{"compound": "tetragonal Ti₆Sn₂H", "space_group": "I4/mmm", "method": "r2SCAN meta-GGA", "shear modulus μ [GPa]": 52, "Young's modulus [GPa]": 136}